Simulation summary

Within RPBE, one adsorbed Ti atom on an Mo(211) substrate (remark: the same calculation in r2SCAN+rVV10 missed its lab check on metal adatoms) is found to have an adsorption energy from the free atom (negative if bound) of -5.021 eV.
a single Cr adatom on bare Si(100), with buckled dimers (p(2×2)) was studied in HSE06+D3(BJ)//r2SCAN+rVV10 (remark: the same calculation in r2SCAN+rVV10 missed its lab check on metal adatoms; the adatom is metastable, as it's lower once it enters or rearranges the surface; D3's coefficients switch near this geometry), where its adsorption energy from the free atom (negative if bound) equals -2.471 eV.
Within rev-vdW-DF2, a single Ru atom adsorbed on monolayer MoSe2 (remark: the same calculation in r2SCAN+rVV10 missed its lab check on metal adatoms) is found to have an adsorption energy from the free atom (negative if bound) of -2.800 eV.
a single Al adatom on bare rutile TiO2(110) was studied in rev-vdW-DF2 (remark: the same calculation in r2SCAN+rVV10 missed its lab check on metal adatoms; the adatom is metastable, as it's lower once it enters or rearranges the surface; depends on the slab's thickness), where its adsorption energy from the free atom (negative if bound) equals -3.774 eV.
a single Co adatom on Cu(111) with a quarter monolayer of I was studied in PBEsol (remark: the same calculation in r2SCAN+rVV10 missed its lab check on metal adatoms; the added element's arrangement is assumed), where its adsorption energy from the free atom (negative if bound) equals -4.274 eV.
an isolated Al adatom on Co(0001) under 1.5% biaxial compressive strain was studied in RPBE (remark: the same calculation in r2SCAN+rVV10 missed its lab check on metal adatoms), where its adsorption energy from the free atom (negative if bound) equals -3.083 eV.
Within RPBE, an isolated Mo adatom on Pt(111) under 3% biaxial compressive strain (remark: the same calculation in r2SCAN+rVV10 missed its lab check on metal adatoms; functionals disagree on its spin) is found to have an adsorption energy from the free atom (negative if bound) of -3.799 eV.
Within RPBE, a single Mn adatom on W(110) under 3% of biaxial compression (remark: the same calculation in r2SCAN+rVV10 missed its lab check on metal adatoms) is found to have an adsorption energy from the free atom (negative if bound) of -3.040 eV.
a single Mn adatom on Ir(111) under 1.5% of biaxial tension was studied in RPBE (remark: the same calculation in r2SCAN+rVV10 missed its lab check on metal adatoms), where its adsorption energy from the free atom (negative if bound) equals -3.378 eV.
a single Pt adatom on Ta(110) under 1.5% of biaxial tension was studied in RPBE (remark: the same calculation in r2SCAN+rVV10 missed its lab check on metal adatoms), where its adsorption energy from the free atom (negative if bound) equals -6.544 eV.